Calculated properties

Task: estimate the ωB97M-V//r2SCAN+rVV10 result for the reaction O-H* + AlMe3 → O-AlMe2* + CH4 (first ligand exchange) on α-quartz SiO₂(0001) (9.7 geminal silanols nm⁻²) (lateral cell area of 1.44 nm²) (remark: not checked against measurements).
Answer: E_ads of the unreacted molecule (negative = bound) -0.99 eV, reaction energy from separated reactants to separated products -1.95 eV, ΔE_rxn from the separated reactants to the separated products, at the most favourable site found -2.83 eV, reaction energy to the adsorbed product state, referenced to the separated reactants, before desorption -2.15 eV and E_des of the gaseous product 0.19 eV